crystal  case  theory  remark  result
conversion of [Sr(SO4)(H2O)7] to [Sr(SO4)(OH)(H2O)5]⁻ in water by H⁺ dissociation coupled with H2O elimination  ligand, in any protonation state: sulfate  PBE0-D3(BJ)/SMD//B3LYP-D4 with no outer waters and a literature proton hydration energy  the same calculation in ωB97M-V/SMD missed its lab check; the method's mean absolute error on like measurements is 4.1 log units  pK_a at 25 °C 18.9
the aqueous equilibrium [Zn(C2H3N3)2(H2O)4]²⁺ ⇌ [Zn(C2H2N3)(C2H3N3)(H2O)4]⁺ + H⁺  ligand, in any protonation state: 1,2,4-triazole  LC-ωPBE-D3(BJ)/SMD//B3LYP-D4 with no outer waters and a literature proton hydration energy  the same calculation in ωB97M-V/SMD missed its lab check; the method's mean absolute error on like measurements is 4.1 log units  pK_a at 25 °C 7.8
conversion of aqueous [Bi(C5H7O2)(H2O)6]²⁺ to [Bi(C5H7O2)(OH)(H2O)2]⁺ and H⁺ accompanied by loss of 3 H2O molecules  ligand, in any protonation state: acetylacetonate  ωB97M-V/SMD//B3LYP-D4 with no outer waters and a literature proton hydration energy  this method missed its lab check; the method's mean absolute error on like measurements is 4.1 log units  pK_a at 25 °C -3.0; standard molar Gibbs energy of reaction at 25 °C -17.0 kJ mol⁻¹
acid–base equilibrium [Au(C6H5N3)(H2O)3]³⁺ ⇌ H⁺ + [Au(C6H5N3)(OH)(H2O)2]²⁺ in aqueous medium  ligand, in any protonation state: benzotriazole  PBE0-D3(BJ)/SMD//B3LYP-D4 with no outer waters and a literature proton hydration energy  the same calculation in ωB97M-V/SMD missed its lab check; the method's mean absolute error on like measurements is 4.1 log units  pK_a at 25 °C -17.1
the aqueous equilibrium [Te(HPO4)(OH)5]⁻ ⇌ [Te(PO4)(OH)5]²⁻ + H⁺  ligand, in any protonation state: phosphate  r2SCAN-D4/SMD//B3LYP-D4 with no outer waters and a literature proton hydration energy  the same calculation in ωB97M-V/SMD missed its lab check; the method's mean absolute error on like measurements is 4.0 log units  pK_a at 25 °C 7.5
the aqueous equilibrium [Mg(C4H5O6)(H2O)5]⁺ ⇌ [Mg(C4H4O6)(H2O)5] + H⁺  ligand, in any protonation state: L-tartrate  ωB97M-V/C-PCM//B3LYP-D4 with no outer waters and a literature proton hydration energy  the same calculation in ωB97M-V/SMD missed its lab check  pK_a at 25 °C -0.3
dissociation of [Pd(C2HO4)(H2O)3]⁺ into [Pd(C2O4)(H2O)2], H2O and H⁺ in water  ligand, in any protonation state: oxalate  PBE0-D3(BJ)/SMD//B3LYP-D4 with no outer waters and a literature proton hydration energy  the same calculation in ωB97M-V/SMD missed its lab check; the method's mean absolute error on like measurements is 4.1 log units  pK_a at 25 °C -6.8
equilibrium [Mn(C6H5O7)(H2O)4]⁻(aq) + H2O ⇌ [Mn(C6H5O7)(OH)(H2O)4]²⁻(aq) + H⁺(aq)  ligand, in any protonation state: citrate  r2SCAN-D4/SMD//B3LYP-D4 with no outer waters and a literature proton hydration energy  the same calculation in ωB97M-V/SMD missed its lab check; the method's mean absolute error on like measurements is 4.0 log units  pK_a at 25 °C 15.5
the aqueous equilibrium [Bi(C6H5N3)(H2O)7]³⁺ ⇌ [Bi(C6H5N3)(OH)(H2O)6]²⁺ + H⁺  ligand, in any protonation state: benzotriazole  ωB97M-V/SMD//B3LYP-D4 with 12 explicit outer waters  this method missed its lab check; the method's mean absolute error on like measurements is 1.6 log units  pK_a at 25 °C 0.5; standard molar Gibbs energy of reaction at 25 °C 3.0 kJ mol⁻¹
formation of [Ce(C10H12N2O8)(OH)]²⁻ from [Ce(C10H12N2O8)(H2O)2]⁻ in water with release of H2O and H⁺  ligand, in any protonation state: ethylenediaminetetraacetate  ωB97M-V/C-PCM//B3LYP-D4 with no outer waters and a literature proton hydration energy  the same calculation in ωB97M-V/SMD missed its lab check  pK_a at 25 °C 12.5
dissociation of [Sn(C2H7O7P2)(H2O)4]⁺ into [Sn(C2H6O7P2)(H2O)3], H2O and H⁺ in water  ligand, in any protonation state: 1-hydroxyethane-1,1-diphosphonate  ωB97M-V/SMD//B3LYP-D4 with no outer waters and a literature proton hydration energy  this method missed its lab check; the method's mean absolute error on like measurements is 4.1 log units  pK_a at 25 °C -7.1; standard molar Gibbs energy of reaction at 25 °C -40.4 kJ mol⁻¹
conversion of aqueous [Au(C2HO4)(H2O)3]²⁺ to [Au(C2O4)(H2O)2]⁺ and H⁺ accompanied by loss of one H2O  ligand, in any protonation state: oxalate  DLPNO-CCSD(T)/CBS//B3LYP-D4 plus ωB97M-V/SMD solvation with no outer waters and a literature proton hydration energy  the same calculation in ωB97M-V/SMD missed its lab check; the method's mean absolute error on like measurements is 4.4 log units  pK_a at 25 °C -22.6
the aqueous equilibrium [Pb(C6H6O7)(H2O)5] ⇌ [Pb(C6H5O7)(H2O)2]⁻ + 3 H2O + H⁺  ligand, in any protonation state: citrate  r2SCAN-D4/SMD//B3LYP-D4 with 12 explicit outer waters  the same calculation in ωB97M-V/SMD missed its lab check; the method's mean absolute error on like measurements is 2.6 log units  pK_a at 25 °C 1.9
conversion of [Hg(C3H3O4)(OH)(H2O)2] to [Hg(C3H2O4)(OH)(H2O)]⁻ in water by H⁺ dissociation coupled with H2O elimination  ligand, in any protonation state: malonate  ωB97M-V/SMD//B3LYP-D4 with no outer waters and a literature proton hydration energy  this method missed its lab check; the method's mean absolute error on like measurements is 4.1 log units  pK_a at 25 °C 2.0; standard molar Gibbs energy of reaction at 25 °C 11.3 kJ mol⁻¹
the aqueous equilibrium [Ni(CH2N5)2(H2O)4] ⇌ [Ni(CH2N5)2(OH)(H2O)3]⁻ + H⁺  ligand, in any protonation state: 5-aminotetrazolate  ωB97M-V/SMD//B3LYP-D4 with no outer waters and a literature proton hydration energy  this method missed its lab check; the method's mean absolute error on like measurements is 4.1 log units; a species may have a lower form  pK_a at 25 °C 13.5; standard molar Gibbs energy of reaction at 25 °C 77.2 kJ mol⁻¹